Calculated properties

TlAgScCl6 [#5] by r²SCAN+rVV10 -> volume 28.1 Å³ per atom
Hg2P2Se6 [#15] by r²SCAN+rVV10 -> hole density of states mass 2.1 m_e, effective density of valence states at 300 K 7.6e+19 per cm³, distance to the next valence band 0.00 eV
Sc2CuGe2 [#127] by r²SCAN -> reflectance (450 nm) 46 %, reflectance (550 nm) 47 %, reflectance (633 nm) 46 %, reflectance (650 nm) 46 %
Ca3Mn2O8 [#166] by r²SCAN+U shifted to the HSE06 gap -> onset of direct absorption at 1 per μm 3.53 eV, computed onset above band gap 0.02 eV, onset of direct absorption at 10 per μm 3.73 eV, direct absorption at 589 nm 0.00 per μm, efficiency of an ideal solar cell 0.5 μm thick by direct absorption 1.1 %
TiZn7 [#166] by r²SCAN -> absorption of a small sphere in water (400 to 700 nm) 7.6 μm²/μm³, absorption of a small sphere in water (700 to 1350 nm) 3.6 μm²/μm³
Y6C2TeS3 [C2/m] by r²SCAN -> band centre from the Fermi level (filled shells, Te 5p) -4.22 eV, electrons per atom (filled shells, S 3p) 4.7, band centre from the Fermi level (filled shells, S 3p) -4.63 eV
Ta4C2N [#166] by r²SCAN -> plasma frequency 4.85 eV, rms Fermi velocity 6.21 ×10⁵ m/s, resistivity times mean free path 13.6 ×10⁻¹⁶ Ω m², lowest plasma frequency 3.16 eV, highest plasma frequency 5.51 eV, resistivity times mean free path along best axis 10.7 ×10⁻¹⁶ Ω m²
VTeSe4 [#12] by r²SCAN+rVV10 (remark: metallic, and in good metals electrons carry most of the heat) -> bulk over shear modulus 1.77, longitudinal sound speed 3.28 km/s, transverse sound speed 1.86 km/s, mean sound speed 2.07 km/s, Debye temperature 212 K, minimum lattice thermal conductivity 0.46 W/(m K)